{"compound": "rhombohedral calcium magnesium oxide", "space_group": "R-3m, no. 166", "method": "an optimally tuned hybrid", "calculated bandgap energy [eV]": 7.25}